{"formula": "antiferrodistortive strontium titanium trioxide", "case": "Au_Ti center, charge 0, spin 1/2, about C1 symmetry, nucleus: Sr with 12 O at 2.62 to 2.97 Å, 3.38 Å from the atom with the most spin", "xc": "DD-PBE0 on HSE06 geometries", "remark": "this charge is never the stable one; some of the distortion may be the host's own; the isotropic part lacks core polarization", "isotropic ⁸⁷Sr hyperfine coupling a [MHz]": 0.69, "axial ⁸⁷Sr hyperfine coupling b (A∥ = a + 2b) [MHz]": -0.02}
{"formula": "HfO2", "sg": "Pca21", "case": "Sr on Hf's site next to Y on Hf's site, charge 0, spin 1/2, about C1 symmetry, nucleus: Sr with 8 O at 2.33 to 2.86 Å, part of the defect, 2.47 Å from the atom with the most spin", "xc": "r2SCAN on HSE06 geometries", "remark": "a lower, rearranged state exists; the electron may be partly the host's own; the isotropic part lacks core polarization", "isotropic ⁸⁷Sr hyperfine coupling a [MHz]": 1.14, "axial ⁸⁷Sr hyperfine coupling b (A∥ = a + 2b) [MHz]": -0.60}
{"formula": "hexagonal lanthanum sesquioxide", "case": "Al_La–Sr_La complex, charge 0, spin 1/2, about C1 symmetry, nucleus: Sr with 6 O at 2.39 to 2.81 Å, part of the defect, 5.46 Å from the atom with the most spin", "xc": "r2SCAN on HSE06 geometries", "remark": "a lower, rearranged state exists; the isotropic part lacks core polarization", "isotropic ⁸⁷Sr hyperfine coupling a [MHz]": 0.42, "axial ⁸⁷Sr hyperfine coupling b (A∥ = a + 2b) [MHz]": -0.07}